Calculated properties

Mg$_4$CdS$_5$ (R3m) was studied in GGA-PBEsol, where its incompressibility equals 59 GPa.
Within GGA-PBEsol, CaMgSi$_2$N$_4$ (I-4) is found to have an incompressibility of 146 GPa.
Be$_2$Si$_2$P$_3$Sb (C2) was studied in GGA-PBEsol, where its incompressibility equals 87 GPa.
PbGe$_3$ (R-3m) was studied in GGA-PBEsol, where its incompressibility equals 51 GPa.
BaSr2La4O9 (R3) was studied in GGA-PBEsol, where its incompressibility equals 96 GPa.
Within PET-OMat-S (machine-learned potential), Sc2CoIn (P4/mmm) is found to have an incompressibility of 85 GPa.
Within GGA-PBEsol, KTlS$_5$ (Cm) is found to have an incompressibility of 12 GPa.
Within SevenNet-l3i5 (machine-learned potential), CrGe$_2$ (P6$_2$22) is found to have an incompressibility of 130 GPa.
In$_2$Al$_2$PSb$_2$As (Pmm2) was studied in MACE-MPA-0 (machine-learned potential), where its incompressibility equals 55 GPa.
Within PET-OMat-S (machine-learned potential), Sr$_2$ZnNi$_3$Si$_4$N$_2$ (C222) is found to have an incompressibility of 111 GPa.
Within GGA-PBEsol, ZrTaNb (I4mm) is found to have an incompressibility of 141 GPa.
CaIn$_3$Pd$_4$ (Im-3m) was studied in r²SCAN, where its incompressibility equals 111 GPa.
ZrNbV$_2$N$_4$ (Pmm2) was studied in PET-OMat-S (machine-learned potential), where its incompressibility equals 285 GPa.
PdPt2In3 (P-3m1) was studied in PET-OMAD-S (machine-learned potential), where its incompressibility equals 135 GPa.
In$_5$As$_2$Sb$_3$ (Imm2) was studied in GGA-PBEsol, where its incompressibility equals 47 GPa.
Within GGA-PBEsol, HfZr$_2$Cu (P4/mmm) is found to have an incompressibility of 116 GPa.
InBiTe2 (R3m) was studied in GGA-PBEsol, where its incompressibility equals 31 GPa.
ScRu2P2 (I4/mmm) was studied in PET-MAD-S 1.6 (machine-learned potential), where its incompressibility equals 164 GPa.
Within HSE, TaAgCu$_4$ (F-43m) is found to have an incompressibility of 159 GPa.
MgZr3As (Pm-3m) was studied in GGA-PBEsol, where its incompressibility equals 92 GPa.
Al$_4$P$_2$AsSb (Pmm2) was studied in HISS, where its incompressibility equals 81 GPa.
Within PET-MAD-S 1.6 (machine-learned potential), Li$_2$TlI$_3$ (P-4m2) is found to have an incompressibility of 16 GPa.
Within BLYP, SrMgLa$_2$ (Fm-3m) is found to have an incompressibility of 26 GPa.
Within PET-OMAD-S (machine-learned potential), CaZnPtGe$_2$ (I-4m2) (remark: doubtful: the cell is unstable against strain in DFT) is found to have an incompressibility of 90 GPa.